Calculated properties

DFT-HSE06 run on diamond-cubic Ge (Fd-3m), Pt on Ge's site, at the measured lattice, charge -1, spin 1/2, about Cs symmetry, nucleus: Ge with 1 Pt at 2.39 Å and 3 Ge at 2.44 to 2.49 Å, 2.39 Å from the atom with the most spin, mean of 2 alike (remark: sensitive to the k-mesh; rough, as it's sensitive to the k-mesh; the isotropic part lacks core polarization) finished: isotropic component of the germanium-73 hyperfine tensor = -58.7 MHz, b(⁷³Ge) (hyperfine tensor with A∥ = a + 2b) = -5.37 MHz
HSE06 at r2SCAN's lattice run on hafnium oxide (Pca21), N-on-O substitution (N_O), charge +2, at a 3-fold site of O, C1 symmetry, local vibrational mode: the only one, mainly a stretch of O-N (remark: its lab check passed, but had no case like this) finished: mode frequency (harmonic) = 1040 cm⁻¹